Formula & Space group & Method & Remark & E$_f$ [eV atom⁻¹] \\
\hline
hexagonal FeCuSi & P6$_3$/mmc, #194 & r²SCAN & not the ground state; doubtful & 0.0 \\
trigonal SnPt$_4$S$_3$Se$_7$ & P3m1, #156 & rev-vdW-DF2 & - & -0.4 \\